Simulation summary

We ran r2SCAN+rVV10 on Ti3NbRu4 in No. 123 and found that its cell volume per atom is 14.6 Å³ per atom.